DFT (PBEsol) predicts that Hf5Zr7Fe2Ni2 (C2) has a mean distance from Hf to its 4 nearest neighbours of 2.996 Å and a mean distance from Zr to its 4 nearest neighbours of 2.741 Å.